CuMn2InSe4 [I-42m], neutral copper antisite on the selenium site, supercell size: 32 atoms by GGA-PBEsol (remark: doubtful) => net spin magnetisation per cell 0.333 μB, largest atomic spin magnetic moment 4.091 μB
FeSi2 (iron disilicide) [Cmce], substitutional gold impurity at the iron site (site 2 of 2), 1 of 8 replaced by GGA-PBEsol (remark: doubtful: the moment doesn't fit the electron count, so bands are partly filled on this k-mesh) => net spin magnetisation per cell 0.511 μB, largest atomic spin magnetic moment 0.137 μB